First-principles data

- Al0.75Sc0.25N, layered hexagonal, buckling suppressed by constraint, La dopant on 4.17% of cation sites, stress-free, one quasi-random Al34Sc12La2N48 cell: r²SCAN (remark: not checked against measurements) lattice constant a 3.446 Å, lattice constant c 4.333 Å
- SiOCN (amorphous, 11 at% H, model formula Si40O40N18C10H14), one HCl molecule, at one cell's bottleneck, in a ring of 9 Si, 2 C, 4 N and 3 O atoms, centred 1.8 Å from the nearest atom of the undisturbed glass, closest contact H to H 1.91 Å: transition-state theory on r2SCAN+rVV10 (remark: not checked against measurements; the glass is a bond-switching model; for the intact gas, which may also react with the glass; uncertain by an order of magnitude or more; a real film may be far more permeable) log10 of the permeability in mol/(m s Pa) (that cell's, dilute gas, 200 °C) -27.4, log10 of the permeability in mol/(m s Pa) (that cell's, dilute gas, 400 °C) -23.8
- adsorbed C2 on the Si termination of C49-TiSi2(021) (indexed with a < c < b): rev-vdW-DF2 (remark: this method missed its lab check) formation energy (against CH4(g) and H2(g)) 3.37 eV
- methylated amorphous SiO2 (a model of SiOCH), with 2.8 Si-CH3 and 1.4 OH per nm², reaction O-H* + SiMe2(nOct)(NMe2) → O-SiMe2(nOct)* + HNMe2 (SiMe2(nOct)(NMe2) = (dimethylamino)dimethyl(octyl)silane), 2.90 nm² cell: ωB97M-V//r2SCAN+rVV10 (remark: r2SCAN+rVV10 missed its lab check on barriers; one patch of a glass that a learned potential made; the slab may have a lower form) activation barrier (from the adsorbed state) 0.57 eV, transition-state energy (relative to the separated reactants) -0.60 eV
- gas-phase reaction Ge(NMe2)2(OH)2 → Ge(NMe2)(OH)2 + NMe2: ωB97M(2)//PBE0-D3(BJ) (remark: not checked against measurements) bond dissociation enthalpy at 298 K 316.0 kJ/mol
- gaseous TaH, name: tantalum monohydride: PBE0-D3(BJ)//ωB97X-D3(BJ) (remark: not checked against measurements; a ground state's spin is unsure) vertical electron affinity 0.85 eV, adiabatic electron affinity 0.89 eV
- zinc at the (11-21)[1-100] symmetric tilt grain boundary in hcp ruthenium, substituting on the most compressed Ru site, one solute atom per 0.84 nm²: r²SCAN (remark: this method missed its lab check) segregation energy from a substitutional site in bulk Ru (negative if bound) -0.25 eV
- pair of neutral Zn and Ga atoms in vacuum, lowest electronic state found, relative to the separate atoms: scalar-relativistic ωB97M-V (remark: not checked against measurements) interaction energy (0.25 Å apart) 9562.4 eV, interaction energy (0.3 Å apart) 6270.6 eV, interaction energy (0.35 Å apart) 4203.1 eV, interaction energy (0.4 Å apart) 2839.6 eV, interaction energy (0.45 Å apart) 1989.1 eV, interaction energy (0.5 Å apart) 1444.4 eV
- the aqueous cleavage of the Si-Si bond of SiHF-Si on an edge of a ten-atom cage cut from silicon and capped with H, as on a (100) face (a cluster model of silicon) by HF2⁻, 3 further explicit waters, etchant at 1 mol/L, an alternative to the lowest path found, associative path: ωB97M-V/SMD//B3LYP-D4 (remark: this method missed its lab check; rough, as a constrained structure stands in for a saddle) Gibbs energy barrier at 25 °C (largest rise from the reactants or any minimum reached first) 70.1 kJ/mol
- gaseous SiF3(NHMe), name: trifluoro(methylamino)silane: ωB97M-V without VV10//ωB97X-D3(BJ) (remark: not checked against measurements) mean static electronic polarizability 6.43 Å³
- ZrO2 with tantalum on 12.5% of its cation sites and charge-compensating vacancies on 3.12% of its cation sites, in the polar orthorhombic Pca2_1 phase, stress-free, one quasi-random Zr27Ta4O64 cell, lowest unconstrained path found for polarization reversal in 32 formula units: HSE06 on r2SCAN+rVV10 geometries calculated band gap (at the transition state) 5.40 eV
- yttrium-doped wurtzite AlN (8.33% of cation sites) with dopants only in alternate basal planes, stress-free, Al44Y4N48 cell: r²SCAN (remark: the same calculation in r2SCAN+rVV10 missed its lab check) electromechanical coupling kt² 7.4 %
- the gas-phase dissociative electron attachment e⁻ + Mo(NtBu)(NH2)2 → Mo(NtBu)(NH2) + NH2⁻: ωB97M-V//ωB97X-D3(BJ) (remark: not checked against measurements; a ground state's spin is unsure) thermochemical threshold energy at 0 K 2.83 eV
- gaseous Ti(NEtMe)4, name: tetrakis(ethylmethylamido)titanium: r2SCAN-D4//ωB97X-D3(BJ) (remark: not checked against measurements) vertical ionization energy 6.66 eV, adiabatic ionization energy 6.38 eV, adiabatic electron affinity 0.19 eV, anion vertical detachment energy 0.60 eV
- Hf0.5Zr0.5O2:Si (Pca2₁, Si on 6.25% of cation sites), (001) film at -2% biaxial strain, one quasi-random Hf15Zr15Si2O64 cell, uniform polarization reversal with the polar and spacer layers swapping roles: r2SCAN+rVV10 volume per cation site (at the transition state) 32.47 Å³, calculated band gap (at the transition state) 4.70 eV
- InMe3 adsorbed on GaN(0001), with OH on three in four of the top Ga atoms and H2O on the rest, coverage 0.95 per nm², intact: RPBE-D3//r2SCAN+rVV10 (remark: not checked against measurements; the slab has an unscreened polarization field; the surface is metastable, as it has a lower form; a bond of the surface opens) adsorption energy (negative if bound) -0.70 eV